Computed values

| compound | system | method | remark | gas-phase electronic part of the Gibbs energy barrier at 25 °C [kJ/mol] | continuum solvation part of the Gibbs energy barrier at 25 °C [kJ/mol] | zero-point part of the Gibbs energy barrier at 25 °C [kJ/mol] | thermal enthalpy part of the Gibbs energy barrier at 25 °C [kJ/mol] | entropic (-TΔS) part of the Gibbs energy barrier at 25 °C [kJ/mol] |
|---|---|---|---|---|---|---|---|---|
| NH₃-assisted hydrolysis of the Si-H bond of Si(OSiH₃)₂(SiH₃)-H in aqueous solution (cluster model of silicon's native oxide) | 1 M etchant, 3 more waters treated explicitly, associative channel | ωB97M-V/SMD//B3LYP-D4 | this method missed its lab check | -7.9 | 12.7 | -2.2 | -3.0 | 64.4 |
| the aqueous oxidation of the Si-Si bond of SiH3-SiH3 (a cluster model of silicon) by H2O2 | 1 further explicit water, etchant at 1 mol/L, one-step oxidation | ωB97M-V/SMD//B3LYP-D4 | this method missed its lab check | 131.2 | -40.5 | 0.1 | -1.5 | 46.0 |
| the aqueous cleavage of the W-O bond of WO2(OH)-OWO2OH (a cluster model of WO3) by H3PO4 | 3 further explicit waters, etchant at 1 mol/L, a path on which the metal first binds the new group | ωB97M-V/SMD//B3LYP-D4 | this method missed its lab check; the metal has fewer neighbors than in many solids, so may react far more easily than its film; the metal may hold too few waters; ωB97M-V's barriers on metals are below measured ones; forms with a further bridge, which can be much lower, were left out | 160.8 | -112.4 | -1.4 | -3.4 | 6.5 |
| the aqueous cleavage of the Ge-Ge bond of Ge(OH)3-GeH3 (a cluster model of germanium) by HF with H3O⁺ | 3 further explicit waters, etchant at 1 mol/L, its parts already together, associative path | ωB97M-V/SMD//B3LYP-D4 | this method missed its lab check; ωB97M-V's barriers for Ge and SiGe are far above those from measured etch rates | 127.0 | -27.9 | 17.5 | -3.7 | 62.9 |